DFT results

crystal	space group	case	theory	remark	electron work function [eV]
orthorhombic Co6Ga5Ge(010) slab	Cmmm, #65	6.0 Å thick	HSE03	doubtful	4.22
monoclinic Pt3Sn4(001) slab	C2/m, #12	10.8 Å thick	r2SCAN+SOC	-	4.60
tetragonal MnAgAl2(110) slab	P4/mmm, #123	5.9 Å thick	LDA	-	4.52
NbNi2	-	(001) film, roughly 11 angstroms thick, using the ordered phase's crystallographic axes, outermost niobium atoms replaced by vanadium	PBEsol	-	4.88
monoclinic Ag2Zn8Ga(100) slab	C2/m, #12	13.4 Å thick	LDA	-	4.49
orthorhombic Y3GeC(100) slab	Cmcm, #63	7.4 Å thick	r2SCAN+SOC	doubtful: the cells may differ in a second way, such as a distortion that only some of them made, so their differences needn't come from the stated change	2.67
cubic Ni6In2C(111) slab	Fm-3m, #225	13.0 Å thick	PBEsol	-	4.86
Sb6S4Se2Te3	-	neutral Sb-on-S antisite defect (site 3 of 4) in a sheet, calculated in a cell of 30 atoms	GAM	doubtful	4.79
Ti3Ni3GeSi2	P-62m	(10-10) surface, 10.5 Å film	PBEsol	-	3.70
Ti2NbSi6	C222	(001) surface, 13.1 Å film	rev-vdW-DF2	-	4.00
orthorhombic Rh2Ni(001) slab	Pmmn, #59	15.5 Å thick	HSE06	doubtful	4.33
rhombohedral Mg5Zn(10-10) slab	R32, #155	7.7 Å thick	HSE06	-	3.65
Hf5CN4	C2/m	(100) surface, 4.6 Å film	r²SCAN	-	4.30
tetragonal In8Sn(110) slab	I4/mmm, #139	6.8 Å thick	PBEsol	-	4.15
IrNiCuAl	-	(110) film, ≈8 Å thick, Al → Ga substitution at the outermost Al sites	r²SCAN	-	4.92
Ti3MoC4	C2/m	(010) surface, 4.6 Å film	HSE06	-	4.14
tetragonal RhPdAs(100) slab	P4/nmm, #129	9.6 Å thick	HSE06	-	4.80
tetragonal Nb8Ir(100) slab	I4/mmm, #139	14.5 Å thick	r2SCAN+SOC	-	3.70
IrB	Cmcm	(100) surface, 6.0 Å film	HSE06	-	4.98
V2ZnN	P63/mmc	(10-10) surface, 9.9 Å film	r2SCAN+rVV10	-	4.22
PtTa2Se6	-	sheet	r²SCAN	-	5.10
trigonal Hf3NbAl2C2(11-20) slab	P3m1, #156	6.4 Å thick	HISS	-	3.22
monoclinic Cu5Sb(010) slab	C2/m, #12	7.5 Å thick	r²SCAN	-	4.42
HfPt2Cu	-	(100) film, approximately 8 Å in thickness, {110}-oriented in the parent tetragonal frame, lithium in place of the outermost copper	PBEsol	-	4.27
tetragonal MgAl2GeN4(100) slab	I-42m, #121	4.5 Å thick	LDA	-	6.01
orthorhombic La3GeS2(001) slab	Immm, #71	18.8 Å thick	PBEsol	-	2.32
monoclinic Co2PtNi3Al6(100) slab	P2/m, #10	6.1 Å thick	r2SCAN+rVV10	-	4.76
orthorhombic PtPdSi(010) slab	Amm2, #38	3.7 Å thick	PBEsol	-	4.93
CrPd3Cu3	-	(0001) film, approximately 11 Å thick, indexed in the unit cell of the ordered structure	HSE06	not the ground state; doubtful: the cells may be in different spin or electronic states, so their differences needn't come from the stated change	4.75
rhombohedral SrIrCuZn(11-20) slab	R3m, #160	8.6 Å thick	HSE06	-	3.39
monoclinic TiTa5(100) slab	P21/m, #11	10.7 Å thick	r²SCAN	-	3.90
orthorhombic Mn6Rh5Pd(010) slab	Cmmm, #65	19.1 Å thick	HSE06	-	4.39